At the AM05 level, ScIn2GaN4 (R-3m) shows a hole conductivity effective mass (directional harmonic mean) of 0.451 m₀.
At the hybrid DFT (HSE06) level, a nanosheet of GaSe shows an electron affinity (EA) of 3.30 eV.
According to DFT (r2SCAN), TaMo₂ (#69) has a formation enthalpy of -0.09 eV atom⁻¹.
According to hybrid DFT (HSE06), KTlTeCl₆ (#216) (1:1 superlattice) has a theoretical band gap E_g of 3.08 eV.
At the DFT (PBEsol) level, ScInN₂ (#156) (2:2 superlattice) shows a density of 5.351 g/cc, an average nearest-neighbor distance of 2.107 Å, a lattice parameter along the a axis of 3.564 Å, an average nearest-neighbor distance around In (CN = 4) of 2.158 Å and an average nearest-neighbor distance around Sc (CN = 4) of 2.095 Å.
At the PET-OMat-S+D3(BJ) (machine-learned potential) level, NaAgIn₂Se₄ (#82) (1:1 superlattice) shows a cell volume per atom of 28.9 Å³ per atom.
According to DFT (r2SCAN), RuCo₄ (#12) has a net magnetic moment μ of 1.63 μ_B/atom.
According to PET-OMat-S (machine-learned potential), Ag₄CoCuSn₂ (#6) (2:2 superlattice) has a cell volume per atom of 17.7 Å³ per atom.
According to r²SCAN+D3(BJ), HfCl4 (P2/c) (remark: doubtful) has an average nearest-neighbor distance of 2.368 Å.
According to MS2, ZrHfGe₂ (#47) has a near-Fermi-level density of states (DOS, window half-width ≈ 0.4 eV) of 0.433 states/eV per atom.
At the PBE+D3(BJ) level, a nanosheet of BiSbSeTe₂ (2L, parallel, top-layer Te over bottom-layer Sb) shows a lattice parameter along the a axis of 4.217 Å, an average nearest-neighbor distance of 3.011 Å, a separation of the outermost nuclei along the surface normal of 17.37 Å and a center-to-center interlayer distance of 10.19 Å.
According to DFT (PBE), Al₃Ga₃As₂Sb₄ (#7) (2:2 superlattice) has a formation enthalpy of -0.20 eV atom⁻¹.
At the RPBE level, BTaO4 (I41/amd) (remark: doubtful: it includes the strain energy of another functional's geometry) shows a formation enthalpy of -2.49 eV atom⁻¹.
At the SCAN level, a nanosheet of WS₂ (bilayer, parallel stacking, S over S) shows an E_vac − E_VBM of 5.76 eV.
According to PW91, Cu₂ScAlO₄ (#164) (1:1 superlattice) has a conduction-band effective mass of 0.61 m₀.
At the GW (G₀W₀@PBE) level, HfSnCl₈ (#3) (1:1 superlattice) shows a theoretical band gap E_g of 4.80 eV.